First-principles data

Mg6Pd2Pt (P-3m1) | DFT-r2SCAN | DOS at the Fermi level: 0.34 per eV per atom
Sc5RuIr4 (P4/mmm) | DFT-r2SCAN | atomic volume: 16 A^3/atom